CdCl2, neutral Cl vacancy in a sheet, 36-atom cell; GGA-PBE; net spin moment of the cell: 1 μB; largest spin moment on one atom: 0.063 μB